Simulation summary

We ran PBEsol on Y₃Si₆N₁₁ (P4bm, no. 100) (-0.5% biaxial strain parallel to (001)) and found that its ε_zz (z normal to the (001) plane) is 0.178 %. When Ir₂Pd₂Si₃Ge (Pm, no. 6) is calculated with PBE, the Ir-site bond length averaged over the 10 nearest neighbours is 2.676 Å. When a free-standing 2D crystal of ZrSnSe₄ (zirconium tin selenide) is calculated with PBE+SOC, the density of states within about 0.2 eV of the Fermi energy is 0.228 states/eV per atom. When Cu₂InGaO₄ (copper indium gallium oxide) (Pnnm, no. 58) (+2% biaxial strain parallel to (100)) is calculated with PBE0, the calculated energy band gap is 2.34 eV. We ran PBE+D3(BJ) on Ga2SeS (P-6m2) (-2.4% uniaxial strain along [1-100]) and found that its lattice parameter a is 3.635 Å, its length of lattice vector c is 15.72 Å, its crystal density is 4.555 g/cc, its average nearest-neighbor distance is 2.401 Å, its shortest Se–neighbor distance in the first coordination shell is 2.443 Å and its distance from Se to its farthest first-shell neighbor is 2.455 Å. When TaNbO₅ (tantalum niobium oxide) (P2₁/m, no. 11) (under an applied pressure of 8 GPa) is calculated with PBE, the hole effective mass (harmonic mean over directions) is 2.003 mₑ. We ran LDA on Be₂NbScSi₂ (beryllium niobium scandium silicide) (P3̄m1, no. 164) (under an applied pressure of 4 GPa) and found that its calculated energy band gap is 0.00 eV. When AgInSSe (Cc, no. 9) is calculated with LDA, the mean atomic volume is 25.1 Å³/atom. When BaHgF2Cl2 (R-3m) is calculated with PET-OMAD-S+D3(BJ) (machine-learned potential) (remark: without LO-TO splitting), the ω_max(Γ) is 331 cm^-1. We ran PBE+D3(BJ) on WNbS₄ (tungsten niobium sulfide) (P6̄m2, no. 187) (+1% biaxial strain parallel to (0001)) and found that its ε_zz (z normal to the (0001) plane) is -0.202 %. We ran LDA on Ru₂GaP (ruthenium gallium phosphide) (P2₁, no. 4) (-3% strain along the [001] axis, no transverse cell relaxation) (remark: doubtful: the gap is so narrow that the bands may be crossed or inverted) and found that its calculated direct band gap is 0.145 eV. When In2Ga2PSb3 (Amm2) is calculated with r2SCAN+D3(BJ), the mean atomic volume is 29.1 Å³/atom. We ran HSE03 on MgB₂HfO₆ (R3̄, no. 148) and found that its calculated direct band gap is 6.688 eV. When ordered Zn₀.₇₅Hg₀.₂₅Se (Pm, no. 6) is calculated with Stillinger-Weber (force field), the mean atomic volume is 24.0 Å³/atom. When HfZrSiO6 (P3m1) is calculated with r2SCAN (remark: doubtful), the hole effective mass (harmonic mean over directions) is 1.415 mₑ. When NiCo₂B (nickel cobalt boride) (Pnma, no. 62) (+1.5% biaxial strain parallel to (001)) is calculated with optB88-vdW, the density of states within about 0.4 eV of the Fermi energy is 1.045 states/eV per atom, the spin polarization near the Fermi level is -50.18 % and the maximum local spin moment is 1.091 μ_B.